{"compound": "Ta on W's site beside O on Se's site in free-standing monolayer 2H-WSe2", "method": "r2SCAN+rVV10", "remark": "depends on the cell's size; such values missed their lab check", "(1+/0) CTL above the VBM [eV]": -0.29, "(1+/0) CTL below the CBM [eV]": 1.99, "ε(+1/0) vs. vacuum [eV]": -5.64}
{"compound": "single gas-phase pair of neutral V and Nb atoms", "system": "lowest electronic state found, classical scattering by the repulsive part of the potential, Nb striking V at rest, by laboratory energy", "method": "scalar-relativistic r2SCAN", "remark": "not checked against measurements", "S_n(E = 282 eV) [eV Å²]": 463, "S_n(E = 847 eV) [eV Å²]": 910, "S_n(E = 2824 eV) [eV Å²]": 1710, "S_n(E = 8471 eV) [eV Å²]": 2600}
{"compound": "elemental silicon-I", "system": "Au–N complex (AuSi–NSi), charge -1, spin 1/2, about Cs symmetry, nucleus: Si with 4 Si at 2.36 to 2.37 Å, 5.9 Å from the atom with the most spin, mean of 2 alike", "method": "HSE06", "integrated spin magnetization in the atom's Voronoi volume [electrons]": 0.034, "s-orbital spin population in the atom's PAW sphere [electrons]": 0.004, "N_p↑ − N_p↓ in the atom's PAW sphere [electrons]": 0.012, "N_d↑ − N_d↓ in the atom's PAW sphere [electrons]": 0.001}
{"compound": "amorphous 1:1:4 indium-gallium-zinc oxide", "system": "Zn atom (neighbours O at 1.88, 1.89 and 1.97 Å; nearest metal Zn at 2.95 Å; 2.38 Å from the defect) at an O vacancy (charge +2; the missing O was bonded to 1 In and 3 Zn; nearest metals In at 2.0 Å, Zn at 2.4 Å, Zn at 2.4 Å, Zn at 2.5 Å and Zn at 3.1 Å)", "method": "r2SCAN", "remark": "not checked against measurements; a learned potential made the glass; without the cell's charged background, about 0.2 eV higher per unit of positive charge; with the core hole its sign may differ", "Zn 1s XPS binding energy shift (initial-state approximation) referenced to the mean of all Zn sites in the defect-free film [eV]": 1.34, "initial-state zinc 1s core-electron binding energy minus that of the same atom without the defect [eV]": 1.24}
{"compound": "the gas-phase dissociation BeF2 → BeF + F", "method": "B2GP-PLYP-D3(BJ)//ωB97X-D3(BJ)", "remark": "not checked against measurements", "dissociation energy at 0 K [eV]": 7.09}
{"compound": "the reaction CH2CCH* → CHCCH* + H* on W(110)", "method": "harmonic transition-state theory on r2SCAN+rVV10//rev-vdW-DF2", "remark": "the same calculation in rev-vdW-DF2 missed its lab check on barriers", "log10 k_fwd (s⁻¹) at 200 °C": 5.7, "log10 k_fwd (s⁻¹) at 300 °C": 7.0, "log10 k_fwd (s⁻¹) at 400 °C": 7.9, "common logarithm of the rate constant of the back reaction in s⁻¹ per site, at 300 °C and unit coverages": 2.6}
{"compound": "a free-standing (112) film of 6 cation layers cut from anatase (I41/amd) TiO2", "system": "with 3 H2O taken up on each face per 29 Å² cell", "method": "r2SCAN+rVV10", "remark": "not checked against measurements", "ECoN in cation layer 1 from the surface (mean of both sides)": 5.3, "ECoN in cation layer 2 from the surface (mean of both sides)": 6.0, "ECoN in cation layer 3 from the surface (mean of both sides)": 6.0}
{"compound": "pristine Mo(110)", "system": "reaction Ta(NMe2)5 → Ta(NMe2)4* + NMe2* (Ta(NMe2)5 = pentakis(dimethylamido)tantalum), 1.12 nm² cell", "method": "RPBE//r2SCAN+rVV10", "remark": "r2SCAN+rVV10 missed its lab check on barriers; the adsorbed molecule has a nearly broken bond; the saddle covers only part of the step", "activation barrier relative to the adsorbed state [eV]": -0.12}
{"compound": "one F atom replacing one O atom in amorphous In-Ga-Zn oxide (In:Ga:Zn atomic ratio 1:3:2)", "system": "at an O site originally bonded to Ga at 1.84 Å, Zn at 1.89 Å, In at 2.16 Å, Fermi level at the conduction band minimum, against ½F2 and ½O2", "method": "HSE06 (relaxed in HSE06)", "remark": "a learned potential made the glass; not checked against measurements; one site in one model; may include the glass's own relaxation", "ΔE_f (charge +1) [eV]": -0.56}
{"compound": "amorphous-phase Ga2O3", "system": "O atom (bonded to 4 Ga; 3.21 Å from the defect) at interstitial H (charge -1; as a hydroxyl; nearest metals Ga at 2.0 Å, Ga at 2.5 Å, Ga at 2.5 Å, Ga at 3.1 Å and Ga at 3.7 Å)", "method": "r2SCAN", "remark": "such values missed their lab check; a learned potential made the glass; metals trap two of the electrons, and in HSE06 such forms are almost never as stable as charge +1", "¹⁷O quadrupolar coupling constant C_Q [MHz]": -3.39, "quadrupolar asymmetry": 0.49}
{"compound": "the gas-phase ion-pair formation e⁻ + SiCl2(AsH3) → SiCl(AsH3)⁺ + Cl⁻ + e⁻", "method": "r2SCAN-D4//ωB97X-D3(BJ)", "remark": "not checked against measurements", "0 K thermochemical limit for the reaction [eV]": 7.29}
{"compound": "amorphous In-Ga-Zn oxide (In:Ga:Zn = 1:2:1)", "system": "Ga atom (bonded to 4 O at 1.83 to 1.89 Å) (the lower in coupling of 2 such), defect-free, quenched sample 2", "method": "HSE06 on r2SCAN geometries", "remark": "such values missed their lab check; a learned potential made the glass", "⁷¹Ga C_Q [MHz]": -19.0}
{"compound": "Cu3Au-type ZrIr3", "method": "RPBE + Boltzmann transport with electron-phonon scattering", "remark": "the same calculation in r2SCAN missed its lab check on Hall coefficients for a constant mean free path", "weak-field ordinary Hall coefficient at 295 K [×10⁻¹⁰ m³/C]": 3.83, "phonon-limited Hall mobility μ_H at 295 K [cm²/Vs]": 35}
{"compound": "α-germanium", "system": "Ni at a substitutional site (NiGe), net spin 1 μB at charge -1 and 2 μB at charge -2", "method": "HSE06", "remark": "the spin is unsure; such values missed their lab check", "luminescence band width at 0 K for capture of an electron by the defect with charge -1 [eV]": 0.07, "free-to-bound emission linewidth at 0 K (hole capture in charge state -2) [eV]": 0.05}
{"compound": "SnO2 (P42/mnm) with Mo on 6.25% of the Sn sites (1.7×10²¹ cm⁻³)", "system": "periodic array of neutral dopants, at the undoped r2SCAN lattice, no spin-orbit coupling", "method": "HSE06 on r2SCAN geometries", "remark": "not checked against measurements", "host-core-aligned shift of the valence band maximum (VBM) with doping [eV]": 0.016, "Bloch character retained by the valence band edge [%]": 100, "Mo character of the VBM [%]": 0.0, "valence band edge spin splitting (minority minus majority) [eV]": 0.012, "change in CBM energy due to doping, with the host atom cores as reference [eV]": 0.230, "spectral weight retained by the conduction band edge [%]": 94}
{"compound": "a-SiBCN (8 at.% H, Si28B24N54C8H10 supercell)", "system": "reaction B-N + H2O → B-OH + H-N of one molecule with one B-N bond, at one 1.45 Å bond picked for a low transition state, with the attacked B bonded to 3 N, and the leaving N to 1 H and 2 B at angles of 104° and 118° to the bond", "method": "r2SCAN+rVV10", "remark": "barely checked against measurements; the glass is a bond-switching model; this glass's gap and easiest reactions may be those of defects; probably about 0.2 eV too low, to judge by coupled cluster on molecules; the attacked bond doesn't fully break", "transition-state energy relative to the gas-phase molecule and pristine glass [eV]": -0.30}
{"compound": "wurtzite gallium mononitride", "space_group": "P63mc", "system": "P–N complex (P_N–N_i), in its lowest form at each charge", "method": "HSE06", "remark": "not checked against measurements", "change in defect formation energy at -1.5% volumetric strain under hydrostatic deformation, charge state 0 [meV]": 411, "change in defect formation energy at +1.5% volumetric strain under hydrostatic deformation, charge state 0 [meV]": -400, "formation energy at -2% (001) biaxial strain relative to the unstrained crystal, q = 0 [meV]": 859, "formation energy at +2% (001) biaxial strain relative to the unstrained crystal, q = 0 [meV]": -852, "ΔE_form (-1% strain, uniaxial stress ∥ [100], q = 0, most stable orientation) [meV]": 71, "ΔE_form (+1% strain, uniaxial stress ∥ [100], q = 0, most stable orientation) [meV]": -184}
{"compound": "aluminium nitride", "space_group": "P63mc", "system": "ordered alloy with Fe substituting for 1 of 8 Al atoms, wurtzite structure, neutral Al7FeN8 cell of symmetry P3m1, in tension along [0001], other stresses relaxed", "method": "PBEsol", "Cauchy stress at 1% tensile strain [GPa]": 2.97, "Cauchy stress at 2.5% tensile strain [GPa]": 7.60, "Cauchy stress at 5% tensile strain [GPa]": 15.5, "Cauchy stress at 7.5% tensile strain [GPa]": 23.2, "Cauchy stress at 10% tensile strain [GPa]": 30.2, "Cauchy stress at 12.5% tensile strain [GPa]": 35.8}
{"compound": "GaAs(110), with one OH on each top Ga and one H on each top As", "system": "etch step *Ga + *AsH2 + HCl(g) → *Ga-Cl + AsH3(g) (HCl turning AsH2 into AsH3; once the site has reacted with 1 HCl), 1.35 nm² cell", "method": "rev-vdW-DF2//r2SCAN+rVV10", "remark": "not checked against measurements; a barrierless path may exist; a better way to the gas may need less; a higher saddle may lie on the way; a lower path may exist; a surface atom is also pulled from its site; other bonds change too; the saddle covers only a later part of the step; the surface is metastable, as it has a lower form", "largest cumulative energy rise from any state to a later one on the reaction and desorption pathway [eV]": 0.78}
{"compound": "CH2(ads) on TiSi2(021) (C49 structure, Si termination, a < c < b)", "method": "rev-vdW-DF2", "shortest adsorbate-to-substrate C–Si bond distance [Å]": 1.84, "shortest adsorbate-to-substrate C–Ti bond distance [Å]": 2.22, "C–H bond distance in the adsorbate [Å]": 1.10}
{"compound": "tetragonal zirconium(IV) oxide", "system": "Mo on the Zr site (MoZr), in the growth that favours it most, with chemical potentials relative to the elements of 0 eV for Mo and -4.82 eV for Zr", "method": "r2SCAN with HSE06 band edges", "remark": "not checked against measurements", "defect formation energy at the valence band maximum (q = +2) [eV]": -5.20, "defect formation energy at the valence band maximum (q = +1) [eV]": -2.32, "defect formation energy at the valence band maximum (q = 0) [eV]": 0.83, "defect formation energy at the valence band maximum (q = -1) [eV]": 5.93, "defect formation energy at the valence band maximum (q = -2) [eV]": 11.19, "defect formation energy E^f for a mid-gap Fermi level [eV]": 0.50}
{"compound": "gas-phase dissociative ionization e⁻ + PCl2(NHMe) → PCl(NHMe) + Cl⁺ + 2 e⁻", "method": "PBE0-D3(BJ)//ωB97X-D3(BJ)", "remark": "not checked against measurements", "0 K thermochemical limit for the reaction [eV]": 16.46}
{"compound": "Si2N2O", "space_group": "Cmc21", "system": "vacancy of O, charge -1, spin 1/2, about C1 symmetry, nucleus: N with 3 Si at 1.71 to 1.84 Å, 1.84 Å from the atom with the most spin", "method": "r2SCAN on HSE06 geometries", "¹⁴N NQCC [MHz]": -2.19, "integrated spin magnetization in the atom's Voronoi volume [electrons]": 0.041}
{"compound": "wurtzite zinc monoxide", "system": "Mg interstitial defect (Mg_i)", "method": "DD-RSH-CAM", "remark": "a further charge may be stable; a lower state may be missing; this method missed its lab check", "highest stable defect charge state [e]": 2, "lowest stable net charge [e]": 0.00}